r²SCAN with a full core hole predicts that an O atom (neighbours Ga at 1.82 Å (which has 4 O), Ga at 1.86 Å (4 O), Zn at 2.02 Å (4 O); 2.41 Å from the defect) at an O vacancy (charge +2; the missing O was bonded to 3 Ga and 1 Zn; nearest metals Ga at 2.1 Å, Zn at 2.3 Å, Ga at 2.4 Å, Ga at 2.4 Å and Ga at 3.1 Å) in amorphous InGaZnO4 with a low mass density of 5.53 g cm⁻³ (1 eV smearing, energy calibration from the experimental ZnO peak position) (remark: not checked against measurements; a learned potential made the glass) has a σ_peak of the O K-edge absorption (single peak) of 1.11 Mb.